Calculated properties

Within AM05, TiNiCuLi (P4mm) is found to have a mean Fermi velocity of 3.120 10⁵ m/s.
Within r2SCAN+rVV10, TaReS4 (P-6m2) is found to have a density of states within about 0.2 eV of the Fermi level of 0.664 states/eV per atom.
GaAl2N3 (Cm) (+1.5% biaxial strain in the (010) plane) was studied in LDA, where its electron effective mass equals 0.27 electron masses.
Within MACE-MPA-0 (machine-learned potential), BaSnO2Se (P4/mmm) is found to have a bulk modulus of 75 GPa.
Within PBE+U, ordered Si0.5Ge0.5O2 (Cmmm) is found to have a volume of 8.9 Å³ per atom.
GaAlAsSb (R3m) was studied in PET-OMat-S (machine-learned potential) (remark: doubtful: it includes the strain energy of another functional's geometry), where its formation energy equals -0.22 eV per atom.
Within PBE, Pt2Re2S7Se (P3m1) is found to have a density of states within about 0.4 eV of the Fermi level of 0.706 states/eV per atom, a spin polarisation near the Fermi level of 6.23 % and a largest spin moment on one atom of 0.358 μB.
Within revPBE, TaRhCo2 (P4/mmm) is found to have a volume of 13.2 Å³ per atom.
Within PET-MAD-S 1.6 (machine-learned potential), ThCr2Si2-type BaRu2As2 ((001) plane strained biaxially by -2.25%) is found to have an energy relative to the unstrained cell of 11.36 meV/atom and a mean in-plane stress, positive in tension of -3.804 GPa.
ordered Al0.75In0.25N (C2/m) was studied in PBE, where its volume equals 9.7 Å³ per atom.
SiSb2O7 (P6_3/m) was studied in PBE, where its volume equals 15.2 Å³ per atom.
B2 IrAl (Pm-3m) was studied in r2SCAN, where its volume equals 13.4 Å³ per atom.
Within PET-OMat-S (machine-learned potential), pyrite-type RuS2 (Pa-3) is found to have a longitudinal speed of sound in a polycrystal of 7.188 km/s, a transverse speed of sound in a polycrystal of 4.312 km/s and an elastic Debye temperature of 575.5 K.
MgCd3Cu2O6 (P3m1) (+1.6% (0001) biaxial strain, out-of-plane dimension fixed) was studied in r2SCAN, where its density of states within about 0.4 eV of the Fermi level equals 0.271 states/eV per atom, its energy relative to the unstrained cell equals 4.674 meV/atom and its mean in-plane stress, positive in tension equals 3.633 GPa.
ordered NiGe0.5Si0.5 (Pmc2_1) (applied [010]–[001] shear of +4.5%) was studied in PBEsol, where its density of states within about 0.2 eV of the Fermi level equals 0.308 states/eV per atom.
WNbC2 (R-3m) was studied in PBEsol, where its density of states within about 0.2 eV of the Fermi level equals 0.428 states/eV per atom.
Within PBE, MnFe5Co (Cm) ((100) plane strained biaxially by +0.5%) is found to have a calculated band gap of 0.00 eV.
LaScAl2O6 (R32) was studied in PBE, where its volume equals 10.5 Å³ per atom.
Ag3VO4 (I-42m) was studied in r2SCAN+SOC, where its hole mass (harmonic mean over directions) equals 1.592 m_e.
Within r2SCAN, W5Mo2 (Fmmm) (+3.6% [010] uniaxial strain) is found to have a lattice constant a of 3.137 Å, a lattice constant b of 4.640 Å, a lattice constant c of 30.94 Å, a density of 16.39 g/cm³, a mean distance to the nearest neighbour of 2.708 Å and a shortest distance from W to its first shell of neighbours of 2.704 Å.
LuScB2S6 (R-3) was studied in revTPSS (remark: doubtful: the result may have an error that comes from the set-up or the analysis), where its formation energy equals -1.16 eV per atom.
BaGeO3 (barium metagermanate) (R32) (cell parameters taken from PbGeO3) was studied in HSE06@PBE, where its calculated smallest direct gap equals 2.990 eV.
HfC (hafnium(IV) carbide) (R3m) ((11-20) plane strained biaxially by +1.2%) was studied in PBEsol, where its volume equals 15.6 Å³ per atom.
A sheet of ordered Mo0.25W0.75Se2 (both in-plane lattice constants changed by +3%) was studied in Stillinger-Weber (force field), where its energy relative to the unstrained cell equals 24.88 meV/atom and its mean in-plane stress, positive in tension equals 3.991 N/m.
Within PET-OMat-S (machine-learned potential), InAlAs2 (P3m1) is found to have a volume of 26.4 Å³ per atom.
Within r2SCAN, HfSi3C4 (P3m1) is found to have a hole mass (harmonic mean over directions) of 0.673 m_e.
hexagonal-diamond Ge (P63/mmc) (+3.6% biaxial strain in the (10-10) plane, other dimensions held) was studied in PET-OMat-S (machine-learned potential), where its energy relative to the unstrained cell equals 24.13 meV/atom and its mean in-plane stress, positive in tension equals 4.244 GPa.
MoRu4 (P-6m2) was studied in PBEsol, where its density of states within about 0.2 eV of the Fermi level equals 0.941 states/eV per atom.
Within PBEsol, LaYAl2O6 (I-42m) (at a pressure of 8 GPa) is found to have a volume of 10.1 Å³ per atom.
Within r2SCAN, InGa2Al3N6 (Cm) (-0.5% uniaxial strain along [001]) is found to have a volume of 11.5 Å³ per atom.
bulk Janus 3R-MoSSe was studied in PET-OMAD-S (machine-learned potential) (remark: doubtful: it includes the strain energy of another functional's geometry), where its formation energy equals -0.84 eV per atom.
Mg2CdZnTe4 (Pm) was studied in PBEsol (remark: without LO-TO splitting), where its highest zone-center phonon equals 274 cm⁻¹.